| formula | method | ħω_p [eV] | Fermi-surface rms average of v$_F$ [×10⁵ m/s] | product of resistivity and mean free path [×10⁻¹⁶ Ω m²] |
|---|---|---|---|---|
| face-centered cubic Ac | r²SCAN | 4.63 | 4.43 | 10.9 |